First-principles data

| Compound | Space group | System | measured | Functional | Remark | Result |
|---|---|---|---|---|---|---|
| Cu₂Be₃Te₄ | P4̄m2, No. 115 | - | - | r2SCAN+rVV10 | - | volume 21.1 A^3/atom |
| LiTi₄N₅ | I4/m, No. 87 | spin-orbit: if heavy | - | isotropic Eliashberg theory in r2SCAN | - | isotropic Eliashberg Tc (r2SCAN, SOC-corrected where applicable) 5.7 K |
| Cr₆AlSi₂B₆ | Cmmm, No. 65 | spin-orbit: if heavy | - | r2SCAN meta-GGA | - | line resistivity at 8 nm linewidth and 300 K (square cross-section, r2SCAN with any spin-orbit coupling correction) 17.0 micro-ohm cm |
| Mg₃BN | P3̄m1, No. 164 | - | - | DFT (PBEsol) | - | volume 13.9 A^3/atom |
| MgCdTeSe(112̄0) surface | R3m, No. 160 | - | - | r2SCAN+rVV10 | - | ionization potential 5.66 eV |
| IrPTe | Pmn21 | temperature: 300 | - | Boltzmann equation in PET-MAD, on a structure that the potential relaxed and DFT didn't | - | orientationally averaged κph at T = 300 K from the BTE with MLIP force constants 38.04 W/m·K; largest eigenvalue of the κl tensor at 300 K (MLIP + BTE) 45.51 W/m·K; lattice contribution to the thermal conductivity at 300 K, minimized over direction (Boltzmann equation, ML interatomic potential) 30.78 W/m·K; lattice thermal conductivity anisotropy ratio κ_max/κ_min at 300 K (BTE, machine-learned potential) 1.48; directionally averaged lattice thermal conductivity κL of the isotopically pure crystal at 300 K from the phonon BTE with an ML potential 40.23 W/m·K; average phonon linewidth-to-frequency ratio at 300 K from the Boltzmann transport equation with a machine-learned interatomic potential 0.24 % |
| greenockite (cadmium sulphide) | - | temperature: 300 | thermal conductivity 14 W/(m K) (greenockite, in the basal plane) | r2SCAN meta-GGA | - | largest principal value of the r2SCAN BTE lattice thermal conductivity tensor at 300 K 14.25 W/m·K; lattice contribution to the thermal conductivity at 300 K (directional average, single isotope per element, r2SCAN + BTE) 13.97 W/m·K; four-phonon contribution to the total scattering rate of heat-carrying phonons at 300 K (BTE, r2SCAN) 34.2 %; phonon mean free path at 50% cumulative lattice thermal conductivity at 300 K (BTE, r2SCAN) 132.6 nm; κph,a (300 K, r2SCAN BTE) 12.91 W/m·K; BTE-calculated b-direction phonon thermal conductivity κph at 300 K in r2SCAN 12.91 W/m·K |
| PtSc₆N₄ | I4/mmm, No. 139 | - | - | r2SCAN meta-GGA | - | r2SCAN square-wire resistivity ρ (w = 8 nm, T = 300 K) 29.4 micro-ohm cm |
| LuY₂ScGa₂Sb₂O₁₄ | C2/m, No. 12 | - | - | r2SCAN meta-GGA | - | theoretical density 6.49 g/cm3; cohesive energy of the solid 5.83 eV atom⁻¹ |
| V₅MoGe₂ | P4̄m2, No. 115 | spin-orbit: if heavy | - | isotropic Eliashberg theory in r2SCAN | - | superconducting transition temperature from isotropic Eliashberg theory 17.8 K |
| CdGeAsP | I2₁2₁2₁, No. 24 | - | - | HSE06 hybrid DFT | - | total magnetic moment per atom 0.00 μ_B/atom |
| ZrNb₂C₃ | P3̄m1, No. 164 | start: r²SCAN | - | G0W0 from r2SCAN | - | Fermi-level renormalisation factor Z from single-shot GW on r²SCAN 0.74; quasiparticle band narrowing at the Fermi energy (G₀W₀ on top of r²SCAN) -2 %; occupied bandwidth from G₀W₀ on top of r²SCAN 7.23 eV |
| Nb₁₉Ge₅ | Pmmm, No. 47 | spin-orbit: if heavy | - | r2SCAN with the coupling to phonons | - | linear specific heat coefficient γel (r2SCAN, incl. any SOC correction) 169.13 mJ/(mol K²) |
| PaNi3 | P63/mmc | - | - | r2SCAN meta-GGA | - | theoretical density 11.92 g/cm3; energy above the convex hull of competing phases 25 meV/atom; cohesive energy of the solid 5.45 eV atom⁻¹; total density of states (TDOS) at EF 0.39 per eV per atom |
| CrMnSi₄ | C222, No. 21 | - | - | r2SCAN meta-GGA | - | volume 11.6 A^3/atom |
| Mg₃Pb₂ | R3̄c, No. 167 | - | - | r2SCAN meta-GGA | - | total magnetic moment per atom 0.00 μ_B/atom |
| Rb2GeBr6 | Fm-3m | - | - | the Bethe-Salpeter equation (on r2SCAN's bands) | - | Bethe-Salpeter binding energy Eb of the first singlet exciton 0.523 eV; E(first non-dark singlet) − E(S1) 440 meV; singlet–triplet exchange splitting of the lowest exciton 146.4 meV |
| BeSiP₂ | Pna2₁, No. 33 | temperature: 300 | - | r2SCAN meta-GGA | - | lattice thermal conductivity κL in the c direction at 300 K from the phonon BTE with the r2SCAN functional 98.99 W/m·K |
| W2Si3As3SeS3 | R3 | - | - | r2SCAN+D4 | - | E_f -0.46 eV atom⁻¹ |
| Ca₂BeSiF₂ | P6₃/mmc, No. 194 | - | - | r2SCAN meta-GGA | without LO-TO splitting | top zone-centre optical mode 584 1/cm |
| KFeS₂ (potassium dithioferrate) | Pbca, No. 61 | - | - | r2SCAN meta-GGA | - | B0 28 GPa |
| CsInWO4BrCl | C2/m | - | - | HSE06 hybrid DFT | - | theoretical band gap Eg 4.55 eV |
| BiSbTe3 | P2/m | - | - | r2SCAN+rVV10 | - | E_f -0.20 eV atom⁻¹ |
| RuBeSi | Fdd2 | (100) surface | - | r2SCAN meta-GGA | - | WF 4.55 eV |
| Cs₂RbSrSiS₄Br | P2₁/c, No. 14 | temperature: 300 | - | r2SCAN meta-GGA | - | largest principal value of the r2SCAN BTE lattice thermal conductivity tensor at 300 K 0.36 W/m·K; lattice contribution to the thermal conductivity at 300 K (directional average, single isotope per element, r2SCAN + BTE) 0.30 W/m·K; four-phonon contribution to the total scattering rate of heat-carrying phonons at 300 K (BTE, r2SCAN) 14.6 %; phonon mean free path at 50% cumulative lattice thermal conductivity at 300 K (BTE, r2SCAN) 4.1 nm; κph,a (300 K, r2SCAN BTE) 0.21 W/m·K; BTE-calculated b-direction phonon thermal conductivity κph at 300 K in r2SCAN 0.36 W/m·K |
| CaO (quicklime) | P6₃/mmc, No. 194 | wavelength: 193, thickness: 2000, diameter: 50, bias: 3, gap: HSE06, bands: semilocal | - | HSE06, without spin-orbit coupling | - | theoretical band gap energy Eg of the photodiode material 5.30 eV |
| Sn₂Ge | P4₂/ncm, No. 138 | - | - | r2SCAN meta-GGA | - | total magnetic moment per atom 0.00 μ_B/atom |
| TaOBr2 | Pmmn | - | - | vdW-DF-cx | - | energy per unit area required to peel a layer from the bulk 15.0 meV Å⁻² |
| TeS4O14 | P21/c | - | - | r2SCAN+rVV10 | - | volume 13.1 A^3/atom |
| Cd₃MnO₄ | Cmmm, No. 65 | - | - | r2SCAN+U | - | total magnetic moment per atom 0.00 μ_B/atom |
| Be₃CoS₄ | I4̄2m, No. 121 | - | - | r2SCAN meta-GGA | - | theoretical band gap Eg 1.75 eV |
| MnFeSi₂ | P2₁, No. 4 | - | - | r2SCAN meta-GGA | - | volume 11.4 A^3/atom |